Calculated properties

According to r2SCAN meta-GGA, La4Zn3Bi8(103) (space group I-42m, #121) has a γ_surf of 0.57 J/m².

According to HSE06 hybrid DFT, LiMgBN2 (space group I-4m2, #119) has a calculated energy gap of 3.82 eV.

At the r2SCAN meta-GGA level, VRh2 (space group Cmcm, #63) shows a total magnetic moment per atom of 0.17 μ_B/atom.

At the r2SCAN meta-GGA level, Ag2BeSnS4 (space group I-4) shows a density of 4.61 g/cm3, an E_hull (compound itself excluded from the hull) of 2 meV per atom and a cohesion energy of 3.61 eV/atom.